DFT results

Rh(CH2CHCHCH2)Cp adsorbed on Rh(211) precovered with 7.9 NH per nm², 1.78 nm² cell by rev-vdW-DF2 -> maximum Rh–C bond distance in the adsorbate 2.28 Å, longest C-C bond length in the adsorbate 1.44 Å